Simulation summary

LiCuZnHfS4 in P222, orthorhombic by BLYP => Cu2ZnHfS4–Li2ZnHfS4 mixing energy (P-42m endmembers as reference) 1.730 meV per atom